Calculated properties

## InGaZnO$_4$ (amorphous, quench rate = 3 K/ps), In atom (with a share of the trapped electrons; neighbours O at 2.10, 2.16 and 2.29 Å; nearest metal Ga at 2.80 Å; 1.72 Å from the defect) at an O vacancy holding one H (charge -1; as H on metal; the missing O was bonded to 1 In, 1 Ga and 1 Zn; nearest metals In at 1.7 Å, Ga at 1.8 Å, Zn at 2.1 Å, Zn at 2.8 Å and Ga at 3.1 Å)
r²SCAN results
remark: such values missed their lab check, which had only other elements; a learned potential made the glass; metals trap two of the electrons, and in HSE06 such forms are almost never as stable as charge +1
quadrupole coupling C_Q of ¹¹⁵In: -302 MHz
field-gradient asymmetry η: 0.38